Computed values

OsAl (space group Pm3̄m, No. 221), Cd_Os, element-rich limits at μ_i = μ_i(pure element) or where a vacancy formation energy reaches zero, other compounds neglected by RPBE on r2SCAN geometries (remark: not checked against measurements) => solution energy of Cd under Os-rich conditions, relative to bulk Cd 1.18 eV, solution energy of Cd under Al-rich conditions, relative to bulk Cd 0.46 eV
excess Ga atom in non-crystalline Zn₂SiO₄, charge state +1, E_F at midgap, averaged over the lowest-energy site of each cell by r2SCAN+rVV10 on r2SCAN geometries (remark: not checked against measurements; a learned potential made the glass) => solution energy with respect to elemental bulk Ga -0.98 eV, solution energy relative to an isolated Ga atom -4.01 eV
RuAl (space group Pm-3m), Cd on Al's site, rich limits set by the pure elements or spontaneous vacancies, ignoring other compounds by optB86b-vdW on r2SCAN geometries (remark: not checked against measurements) => solution energy of Cd under Ru-rich conditions, relative to bulk Cd 1.66 eV, solution energy of Cd under Al-rich conditions, relative to bulk Cd 2.91 eV
excess Ni atom in non-crystalline La₂Si₂O₇, defect charge 0, energetically preferred site of each cell, arithmetic mean over cells by PBEsol on r2SCAN geometries (remark: not checked against measurements; a learned potential made the glass) => solution energy with respect to elemental bulk Ni 1.54 eV, solution energy relative to an isolated Ni atom -3.92 eV